HSE run on amorphous Al50Si38La12 oxide (remark: a learned potential made the glass) finished: calculated Eg including tail states = 5.75 eV
r2SCAN+rVV10 run on non-crystalline In2O3-SnO2-Ga2O3-ZnO (22.1 mol% In2O3, 20.7 mol% ZnO and 15.9 mol% Ga2O3, balance SnO2) (remark: a learned potential made the glass) finished: density (d) = 6.364 g/cm3, tensile modulus = 113 GPa, average cation coordination number = 5.30, average distance between bonded atoms = 2.054 Å, formation energy relative to the pure elements = -1.79 eV per atom
r2SCAN+rVV10 run on amorphous Si80B15Ge5 oxide (remark: a learned potential made the glass) finished: density (d) = 2.252 g/cm3, tensile modulus = 55.9 GPa, average cation coordination number = 3.85, average distance between bonded atoms = 1.597 Å, formation energy relative to the pure elements = -2.84 eV per atom
r2SCAN+rVV10 run on non-crystalline Si0.63Sr0.21Y0.09Al0.07OxNy (N/(N+O) = 0.17) (remark: a learned potential made the glass) finished: density (d) = 3.304 g/cm3, tensile modulus = 83.9 GPa, average cation coordination number = 4.82, average distance between bonded atoms = 2.033 Å, formation energy relative to the pure elements = -2.83 eV per atom
r2SCAN with HSE06's shift run on non-crystalline ZrO2-Sc2O3-Ta2O5-MgO (19.1 mol% Sc2O3, 12.5 mol% Ta2O5 and 9.2 mol% MgO, balance ZrO2) (remark: a learned potential made the glass) finished: calculated band gap energy by the Tauc method = 5.02 eV, refractive index (633 nm) = 2.135
r2SCAN with HSE06's shift run on non-crystalline TiO2-Nb2O5-BaO-ZrO2 (24.6 mol% BaO, 18.7 mol% ZrO2 and 17 mol% Nb2O5, balance TiO2) (remark: a learned potential made the glass) finished: calculated band gap energy by the Tauc method = 4.34 eV, refractive index (633 nm) = 2.138
r2SCAN with HSE06's shift run on amorphous Ge44Sb6Te29Se21 (remark: a learned potential made the glass) finished: refractive index (1550 nm) = 4.474
r2SCAN+rVV10 run on amorphous Ga40Sn33In27 oxide (remark: a learned potential made the glass) finished: density (d) = 6.197 g/cm3, tensile modulus = 125 GPa, average cation coordination number = 5.37, average distance between bonded atoms = 2.033 Å, formation energy relative to the pure elements = -1.86 eV per atom
r²SCAN run on non-crystalline HfO2-La2O3 (28.2 mol% La2O3, balance HfO2) (remark: a learned potential made the glass) finished: static dielectric constant = 22.6
r²SCAN run on non-crystalline HfO2-BaO-TiO2 (28 mol% BaO and 21 mol% TiO2, balance HfO2) (remark: a learned potential made the glass) finished: static dielectric constant = 17.0
r2SCAN+rVV10 run on non-crystalline Al2O3-HfO2 (39.9 mol% Al2O3, balance HfO2) (remark: a learned potential made the glass) finished: density (d) = 6.437 g/cm3, tensile modulus = 155 GPa, average cation coordination number = 5.46, average distance between bonded atoms = 1.966 Å, formation energy relative to the pure elements = -3.45 eV per atom
r²SCAN run on amorphous Si56B44 oxynitride with 11% N (remark: a learned potential made the glass) finished: static dielectric constant = 3.76
r²SCAN run on non-crystalline HfO2-Ta2O5-BaO (30.3 mol% BaO and 21.2 mol% Ta2O5, balance HfO2) (remark: a learned potential made the glass) finished: static dielectric constant = 16.2
r2SCAN+rVV10 run on non-crystalline La2O3-ZrO2 (49.3 mol% La2O3, balance ZrO2) (remark: a learned potential made the glass) finished: density (d) = 5.986 g/cm3, tensile modulus = 95.8 GPa, average cation coordination number = 6.57, average distance between bonded atoms = 2.365 Å, formation energy relative to the pure elements = -3.70 eV per atom
r2SCAN+rVV10 run on non-crystalline SnO2-Al2O3-GeO2 (22 mol% Al2O3 and 11 mol% GeO2, balance SnO2) (remark: a learned potential made the glass) finished: density (d) = 5.449 g/cm3, tensile modulus = 143 GPa, average cation coordination number = 5.39, average distance between bonded atoms = 1.974 Å, formation energy relative to the pure elements = -2.20 eV per atom
r²SCAN run on non-crystalline SiO2-SrO-Ta2O5 (43.8 mol% SrO and 12.4 mol% Ta2O5, balance SiO2) (remark: a learned potential made the glass) finished: energy of formation (E_form) = -3.119 eV per atom
r2SCAN with HSE06's shift run on amorphous Hf30Sr30Ta24Nb16 oxide (remark: a learned potential made the glass) finished: calculated band gap energy by the Tauc method = 4.74 eV, refractive index (633 nm) = 1.965
r2SCAN with HSE06's shift run on non-crystalline ZrO2-La2O3-Al2O3 (30.3 mol% La2O3 and 7.6 mol% Al2O3, balance ZrO2) (remark: a learned potential made the glass) finished: calculated band gap energy by the Tauc method = 5.31 eV, refractive index (633 nm) = 2.067
r²SCAN run on non-crystalline Si0.68Al0.26Ti0.06OxNy (N/(N+O) = 0.09) (remark: a learned potential made the glass) finished: energy of formation (E_form) = -2.758 eV per atom
r²SCAN run on non-crystalline Hf0.83Ti0.09Ta0.08O2.04 (remark: a learned potential made the glass) finished: static dielectric constant = 19.0
r2SCAN+rVV10 run on non-crystalline Ge32Sb10Te58 (remark: a learned potential made the glass) finished: density (d) = 5.600 g/cm3, tensile modulus = 24.7 GPa, average atomic coordination = 2.82, average distance between bonded atoms = 2.761 Å, formation energy relative to the pure elements = 0.0413 eV per atom
r2SCAN with HSE06's shift run on non-crystalline Al2O3-Ta2O5-HfO2-La2O3 (25.2 mol% Al2O3, 21.1 mol% Ta2O5 and 16.3 mol% La2O3, balance HfO2) (remark: a learned potential made the glass) finished: calculated band gap energy by the Tauc method = 5.09 eV, refractive index (633 nm) = 1.973
r²SCAN run on amorphous Si65B35 oxynitride with 42% N (remark: a learned potential made the glass) finished: static dielectric constant = 4.84
r2SCAN+D3 run on non-crystalline Ga11Ge8S81 (remark: a learned potential made the glass) finished: energy of formation (E_form) = -0.180 eV per atom